| Formula | Space group | Case | Theory | Remark | net spin moment [μB/atom] |
|---|---|---|---|---|---|
| PtSnVS6 | P3m1 | - | rev-vdW-DF2 | - | 0.12 |
| AuRhMn | P4/nmm | - | PBEsol+SOC | - | 1.23 |
| KMnVF6 | P312 | -1% biaxial strain in the (0001) plane | HLE16 | - | 0.78 |
| Pd3PuC | Pm-3m | - | HSE | - | 1.02 |
| VW3N5 | Cm | on the lattice of Nb3VN5 | GGA-PBEsol | - | 0.11 |
| Al4Co3 | I4/mmm | +1.5% (001) biaxial strain, out-of-plane dimension fixed | rVV10 | - | 0.39 |
| NpN2 | Fm-3m | - | rMS-RPBEl | - | 0.33 |
| ZnCoRhTa | F-43m | (110) biaxial strain, ε = +2.4% | WC | doubtful: the smearing may have much effect on the result | 0.03 |